With vdW-DF3-opt1, we obtain for the MoTa(100) surface [P4/nmm] (4.8 Å slab) (remark: doubtful) a density of states within about 0.2 eV of the Fermi energy of 1.203 states/eV per atom.